First-principles data

BrHgI$_{2}$ (space group P1); rVV10; effective mass of electrons: 0.40 m_0